Computed values

Compound  Symmetry  Functional  Bulk modulus B [GPa]
Lu2TeS  R-3m  PBEsol  87
Sc6In3P2N  C2/m  PBEsol  80